dimerized Si(100) (2×1) with a monolayer of Cl, one on each dimer atom, C atom (in C4H8O; bonded to 2 H and 2 C; one of 2 alike) of reacted butanal (inserted into a surface Si-Si bond), surface coverage 0.85 nm⁻² by r2SCAN ΔSCF on r2SCAN+rVV10 geometries (remark: not checked against measurements; other products may be lower) → core-level C 1s binding-energy shift (relative to C bonded to 2 H and 2 C in gaseous butanal, 1.52 and 1.52 Å from its heavy neighbours) -1.13 eV, initial-state part of the C 1s shift (relative to C bonded to 2 H and 2 C in gaseous butanal, 1.52 and 1.52 Å from its heavy neighbours) 0.35 eV, final-state (screening) part of the C 1s shift (relative to C bonded to 2 H and 2 C in gaseous butanal, 1.52 and 1.52 Å from its heavy neighbours) -1.48 eV
monoclinic HfO2 [P21/c], N on O's site next to interstitial H, charge +1, spin 1/2, on the O site with 3 Hf at a mean 2.08 Å, about C1 symmetry, nucleus: O with 3 Hf at 2.05 to 2.14 Å, 2.7 Å from the atom with the most spin by DD-PBE0 on HSE06 geometries (remark: this charge is never the stable one) → ¹⁷O Fermi contact term -6.67 MHz, ¹⁷O anisotropic hfi parameter (A∥ − a)/2 -5.86 MHz, eQV_zz/h at the ¹⁷O nucleus 1.55 MHz, net unpaired spin inside the atomic Voronoi polyhedron 0.033 electrons
gas-phase ion-pair formation e⁻ + 2-C4F8 → CF3CFCCF3⁺ (rearranged) + F⁻ + e⁻, parent molecule: (E)-octafluoro-2-butene by r2SCAN-D4//ωB97X-D3(BJ) (remark: not checked against measurements) → minimum energy thermochemically required for the reaction at 0 K 9.72 eV
gaseous SbOCl2, name: dichlorooxoantimony by ωB97M-V without VV10//ωB97X-D3(BJ) (remark: not checked against measurements) → static isotropic electronic polarizability α_iso 11.0 Å^3
single Fe atom on freestanding pristine monolayer WSe2 in the 1H phase by rev-vdW-DF2 on r2SCAN+rVV10 geometries (remark: the same calculation in r2SCAN+rVV10 missed its lab check) → E_b at the lowest-energy site, relative to the free atom (positive = bound) 1.53 eV
clean Ru(0001), (1-ethyl-1,4-cyclohexadiene)(ethylbenzene)ruthenium adsorbed on a full inhibitor layer of aniline (bound by aniline → C6H6N* + ½ H2; 1.9 per nm²), simulation cell cross-section 1.57 nm² by optB88-vdW//r2SCAN+rVV10 (remark: not checked against measurements) → ΔE_ads for the molecularly adsorbed state (negative = stable) -1.25 eV
α-quartz SiO2, substitutional copper impurity at the silicon site, charge +1, spin 2, about C2 symmetry, nucleus: Si with 4 O at 1.59 to 1.69 Å, 3.36 Å from the atom with the most spin, mean of 2 alike by HSE (remark: a lower, rearranged state exists; the isotropic part lacks core polarization) → ²⁹Si Fermi contact term 8.47 MHz, axial component b of the ²⁹Si hyperfine tensor (A∥ = a + 2b) -0.36 MHz
reaction MoCpN(CO)2* → MoN(CO)2* + (Cp)* on Mo(110) by optB88-vdW//rev-vdW-DF2 (remark: this method puts whole depositions too far uphill) → surface reaction energy ΔE, each adsorbate in its own cell 0.79 eV
oxygen-deficient Sc-doped rutile TiO2 (2 Ti-site Sc and 1 O vacancy in 8 f.u.), lowest-energy configuration found, (001) film under 0% biaxial strain, space group Imm2, ideal rutile axes with a ≤ b, single domain, 0 K, constant strain by GGA-PBEsol (remark: the same calculation in r2SCAN+rVV10 missed its lab check; undoped rutile TiO2 comes out much too soft) → through-thickness large-signal dielectric constant κ for a ±1 MV/cm field swing 41.2, change in out-of-plane polarization from 0 to 1 MV/cm 3.56 μC/cm2, out-of-plane energy storage density at 1 MV/cm 1.77 J/cm³
InGaZnO4 in a low-density amorphous state at 4.75 g/cm³, O atom (bonded to 3 In; 2.62 Å from the defect) at an O vacancy (charge +2; the missing O was bonded to 2 In and 1 Ga; nearest metals Ga at 2.0 Å, In at 2.4 Å, Zn at 2.8 Å, Ga at 2.8 Å and In at 2.8 Å) by HSE06 on r2SCAN geometries (remark: such values missed their lab check; a learned potential made the glass; includes a lasting rearrangement of the glass) → ¹⁷O quadrupolar coupling constant C_Q 6.31 MHz
InF3 (01-12), top In atom (originally bonded to 6 F) carrying 1 HCOO (the surface has 1 F fewer), 1.17 nm^2 surface supercell by r2SCAN+rVV10 → q_Bader(In) 2.22 e, overall QTAIM (Bader) charge of the ligands -0.65 e, In atom outward displacement 0.05 Å, length of the shortest bond between In and a surface atom 2.06 Å, number of remaining In–surface bonds 5
the reaction Al(CH2CHCH2)(N(CH3)2)2* → Al(CH2CHCH2)(N(CH3)2)* + N(CH3)2* on Al/Co-terminated CoAl(110) by rev-vdW-DF2 → Al-N bond length in the transition state (breaking bond) 2.44 Å, ν‡ (magnitude of the imaginary frequency, fixed slab) 163 1/cm, q_ads(TS), net Bader charge -0.30 e, zero-point vibrational energy correction to the forward reaction barrier -0.02 eV
SiC [F-43m], Te on Si's site at the antiphase boundary on (110), after sliding sideways from the ideal structure, charge 0 by r²SCAN (remark: the charge may not stay on the guest) → nearest-neighbor distance of Te on the site nearest the fault plane 2.04 Å, nearest-neighbor distance of Te far from the fault 2.077 Å, defect relaxation volume away from the fault, in the bulk-like region 9.7 Å^3
wurtzite Ga0.67Sc0.33N(0001) capacitor with N-terminated WN(0001) electrodes under short-circuit boundary conditions, 8 cation planes thick, ordered alloy with zigzag chains of the rarer cation, NiAs-type WN strained to fit the film, abrupt single-domain model, at the interface that the polarization points toward by r2SCAN+rVV10 (remark: not checked against measurements; an electrode reconstructed) → interfacial Sc–W contact density (Sc in the film, W in the electrode) 3.5 per nm², shortest contact distance between film Sc and electrode W atoms 3.00 Å, average Sc(film)–W(electrode) bond length 3.00 Å
amorphous ternary oxide containing gallium and zinc in a mole ratio of 1 to 2, H atom (neighbours Zn at 1.60 Å (which has 3 O), Zn at 1.64 Å (2 O); nearest O at 2.41 and 2.91 Å) at interstitial H (charge -1; as H on metal; nearest metals Zn at 1.6 Å, Zn at 1.6 Å, Zn at 2.6 Å, Zn at 2.8 Å and Zn at 3.5 Å) by LAK on r2SCAN geometries (remark: such values missed their lab check, which had only other elements; a learned potential made the glass; usually not the lowest form at this charge; includes a lasting rearrangement of the glass) → NQCC C_Q for ²H 0.059 MHz, η (EFG) 0.89
fully oxygen-covered TiN(111), with the O adatoms extending the N sublattice and a third of them carrying H, surface Ti atom (bonded to 2 O and 3 N, and to O of the adsorbate; 1.1 Å below the adsorbate-free surface's top heavy atom; one of 3 alike) beside reacted butanal (turned into C4H9O2 (with OH from the slab, on Ti)), surface coverage 1.08 nm⁻² by RPBE ΔSCF on r2SCAN+rVV10 geometries (remark: its lab check passed, but had no case like this; an idealized termination; its calibration, in a metal, may not carry over; other products may be lower) → Ti 2p3/2 core-level binding energy relative to E_F (calibrated against one experimental peak) 454.98 eV
BaZn5 [Cmcm], r2SCAN structure, axes c < b < a by GGA-PBEsol → mean Fermi velocity v_F 5.91 ×10⁵ m/s
gas-phase BCl2(OH2) fragmenting into BCl(OH2) and atomic chlorine by r2SCAN-D4//ωB97X-D3(BJ) (remark: not checked against measurements; a ligand is only loosely held, with no true bond) → bond dissociation energy at 0 K 4.14 eV
bixbyite In2O3 [Ia-3, cubic], substitutional copper impurity at the indium site, charge 0, spin 1, on the In site with 6 O at a mean 2.18 Å, about S6 symmetry, nucleus: O with 1 Cu at 2.06 Å and 3 In at 2.16 to 2.22 Å, 2.06 Å from the atom with the most spin, mean of 6 alike by HSE → ¹⁷O Fermi contact term -23.8 MHz, ¹⁷O anisotropic hfi parameter (A∥ − a)/2 -13.0 MHz, eQV_zz/h at the ¹⁷O nucleus -3.04 MHz, quadrupole asymmetry parameter 0.62, net unpaired spin inside the atomic Voronoi polyhedron 0.151 electrons, PAW-sphere s spin population of the atom 0.007 electrons
Ir [Fm-3m, cubic], randomly placed interstitial C atoms, concentration of 12.0 per 100 host sites, no thermal vibrations, isotropic average by PBEsol + Kubo-Greenwood (remark: not checked against measurements; spin-orbit coupling, which is left out, would probably raise it) → residual electrical resistivity 24.8 micro-ohm cm, ρ_res/c (c = defect concentration) 2.1 μΩ cm per % of sites
the gas-phase ion-pair formation e⁻ + Nb(NtBu)F → Nb(NtBu)⁺ + F⁻ + e⁻ by PBE0-D3(BJ)//ωB97X-D3(BJ) (remark: not checked against measurements) → minimum energy thermochemically required for the reaction at 0 K 9.06 eV
electrode reaction [RuF(OH)2(H2O)3]⁺ + H⁺ + e⁻ ⇄ [RuF(OH)(H2O)4]⁺ in aqueous media by PBE0-D3(BJ)/SMD//B3LYP-D4 with no outer waters (remark: the same calculation in ωB97M-V/SMD missed its lab check; the method's mean absolute error on like measurements is 0.38 V) → standard half-cell reduction potential versus SHE 0.90 V
B3 AlAs, substitutional chlorine impurity at the arsenic site, 1E20 defects/cc, defect charge +2, free-carrier scattering off by r2SCAN + T-matrix and Boltzmann transport (remark: this method missed its lab check on dopants that give free carriers; the defect's scattering is probably a little low; rough, as an atom is too loosely held to be harmonic) → phonon thermal conductivity degradation (T = 300 K) 75 %, 300 K thermal resistivity rise due to defects 29 m K/kW
amorphous SiBCN containing 8 atomic percent hydrogen (modeled as Si28B24N54C8H10), reaction Si-N + H2 → Si-H + H-N of one molecule with one Si-N bond, one 1.86 Å Si-N bond singled out for a low TS, attacked Si center bearing 3 N and 1 C, outgoing N attached to 3 Si with its other bonds 107° and 119° from the one that breaks by r2SCAN on r2SCAN+rVV10 geometries (remark: not checked against measurements; the glass is a bond-switching model; this glass's gap and easiest reactions may be those of defects) → ΔE(free molecule + empty glass → pre-reaction complex) 0.10 eV
anion dissociation (Mo(O)H2⁻ → Mo(O)H⁻ + H, gas phase) by ωB97M-V//ωB97X-D3(BJ) (remark: not checked against measurements; a ground state's spin is unsure) → 0 K dissociation energy 3.20 eV
cyclo[CH(SiH)CHCHCHCH] adsorbed on Si-terminated hexagonal MoSi2(10-11) by rev-vdW-DF2 (remark: this method missed its lab check) → formation energy w.r.t. SiH4(g) + CH4(g) + H2(g) 4.19 eV
CH3CCH* → CH3CC* + H* on the Al-terminated RuAl(100) surface by r2SCAN+rVV10//rev-vdW-DF2 (remark: the same calculation in rev-vdW-DF2 missed its lab check) → apparent activation barrier, referenced to the gas-phase reactant -0.76 eV
tetragonal P42/nmc Hf0.5Zr0.5O2 with Zn substituting 3.12% of the cation sites and charge-compensating vacancies on 1.56% of the O sites, unstressed, disorder represented by a single Zr16Hf15ZnO63 quasirandom cell by r2SCAN+rVV10 (remark: not checked against measurements) → K_VRH 169 GPa, shear modulus (Voigt–Reuss–Hill average) 56 GPa
vapor-phase conversion of MoOCl4 and Al(C2H5)3 into MoO(C2H5)Cl3 and Al(C2H5)2Cl by exchange of ligands by transition-state theory with Eckart tunneling on ωB97M-V//ωB97X-D3(BJ) (remark: not checked against measurements; overstated, as the saddle lies below the reactants) → log10 of the reaction efficiency k/k_coll at 100 °C in the high-pressure limit -1.8, log10 of the reaction efficiency k/k_coll at 200 °C in the high-pressure limit -2.8, log10 of the reaction efficiency k/k_coll at 300 °C in the high-pressure limit -3.5, log10 of the reaction efficiency k/k_coll at 400 °C in the high-pressure limit -3.9
the first transition state in the aqueous cleavage of the Ge-O bond of GeCl(OH)2-OGeH3 (a cluster model of GeO2) by F⁻, 3 further explicit waters, etchant at 1 mol/L, associative path; at this point: Ge-F forms by B3LYP-D4/C-PCM → length of the Ge–O bond to the leaving group 1.765 Å, magnitude of the imaginary wavenumber 118 1/cm, forming Ge–F bond distance 2.534 Å, ∠(incoming group···central atom–leaving group) 83 °
reactant complex of the gas-phase reaction Hf(CH3O)3Cp + SiF(OH)(OSiH3)2 → Hf(OSiF(OSiH3)2)(CH3O)3 + CpH, singlet; second reactant: a molecular model of a silanol beside a fluoride; surface modeled: silica by ωB97M-V//ωB97X-D3(BJ) (remark: not checked against measurements) → H − H(separated reactants) at 298 K -69.9 kJ/mol
PhSH adsorbed on hydroxylated monoclinic ZrO2(-111), with 4.5 bridging OH per nm², non-dissociative adsorption, θ = 0.75 nm⁻² by RPBE-D3//r2SCAN+rVV10 (remark: not checked against measurements; at best metastable, as a reacted form is lower in r2SCAN+rVV10) → adsorption energy, negative when adsorption is favourable -0.99 eV